First-principles data

Crystal; Space group; Method; Average high-frequency dielectric constant; Polarization-averaged long-wavelength refractive index
thallium mercury gallium fluoride TlHgGaF₆; P312, trigonal; PBEsol; 2.733; 1.653